DFT results

Formula, Space group, System, Functional, Result
ordered In0.5Al0.5As0.25Sb0.75, Imm2, 0.5 GPa, PBEsol+D3(BJ), calculated energy gap 0.00 eV
cubic SrF2, -, +1.5% (001) biaxial strain, PBE, m_h* (harmonic average over directions) 2.263 m₀; E(ε) − E(0) 2.908 meV per atom; average in-plane stress (tensile positive) 1.867 GPa